Simulation summary

According to DFT-PBEsol, Ag1 In1 Sn1 (P2/m, No. 10) has a density of states within about 0.4 eV of the Fermi level of 0.369 states/eV per atom.

At the vdW-DF-cx level, a neutral H interstitial in Mn6N (C2/m) (28-atom cell) shows a density of states within about 0.4 eV of the Fermi level of 1.114 states/eV per atom.

At the DFT-HSE06 level, the Cd(Cu) defect in Cu3 Sn1 (P63/mmc, No. 194) (1 in every 18 substituted) shows a density of states within about 0.4 eV of the Fermi level of 0.206 states/eV per atom.

At the DFT-r2SCAN level, the Zn(Co) defect (site 5 of 5) in Ag3 Co5 (P3m1, No. 156) (20% Zn-doped) shows a density of states within about 0.4 eV of the Fermi level of 0.677 states/eV per atom, a spin polarisation near the Fermi level of -60.38 %, a net spin moment of the cell of 7.418 μB and a largest spin moment on one atom of 2.013 μB.

According to DFT-r2SCAN, Cr1 Ga2 Nb6 (P31m, No. 157) has a density of states within about 0.4 eV of the Fermi level of 0.784 states/eV per atom.

At the DFT (LDA) level, Ag4 Ba1 Mg2 (I4/mmm, No. 139) shows a density of states within about 0.4 eV of the Fermi level of 0.382 states/eV per atom.

At the HISS level, the neutral V(Mo) defect in ordered W1.5Mo1.5Al (R32, No. 155) (calculated in a cell of 32 atoms) shows a density of states within about 0.4 eV of the Fermi level of 0.358 states/eV per atom.

At the DFT-HSE06 level, the neutral Li(i) defect in ordered Si0.5Sn0.5 (Fmmm, No. 69) (calculated in a cell of 48 atoms) shows a density of states within about 0.4 eV of the Fermi level of 0.145 states/eV per atom.

According to optB86b-vdW, Ag1 Cu1 Pt8 (P4/m, No. 83) has a density of states within about 0.4 eV of the Fermi level of 1.148 states/eV per atom.

According to DFT-PBEsol, the neutral V(Nb) defect (site 1 of 5) in Nb14 Rh1 Ta1 (P4/mmm, No. 123) (calculated in a cell of 32 atoms) has a density of states within about 0.4 eV of the Fermi level of 1.141 states/eV per atom.

At the optB88-vdW level, As1 Hf2 Ni9 (P4/mmm, No. 123) shows a density of states within about 0.4 eV of the Fermi level of 0.435 states/eV per atom.

At the DFT-HSE06 level, the neutral Ge(i) defect in Ge3 Pt4 Si1 Y2 (P-4m2, No. 115) (calculated in a cell of 30 atoms) shows a density of states within about 0.4 eV of the Fermi level of 0.282 states/eV per atom.

At the r²SCAN+D3(BJ) level, the neutral Te(Pt) defect (site 5 of 5) in Pt1 Se1 Te1 (P3m1, No. 156) (calculated in a cell of 45 atoms) shows a density of states within about 0.4 eV of the Fermi level of 0.329 states/eV per atom.

According to DFT-r2SCAN, Al5 Co2 Ta1 (I4/mmm, No. 139) has a density of states within about 0.4 eV of the Fermi level of 0.248 states/eV per atom.

According to DFT-HSE06, the neutral In(Ru) defect (next to 6 Ru and 8 Ta) in In1 Ru3 Ta2 (P4/mmm, No. 123) (calculated in a cell of 24 atoms) has a density of states within about 0.4 eV of the Fermi level of 0.561 states/eV per atom.

According to DFT-PBEsol, Sb substituting for Ge in V4GeSe8 (F-43m) (1 in 4) has a density of states within about 0.4 eV of the Fermi level of 0.539 states/eV per atom, a spin polarisation near the Fermi level of -9.92 %, a net spin moment of the cell of 16.67 μB and a largest spin moment on one atom of 0.990 μB.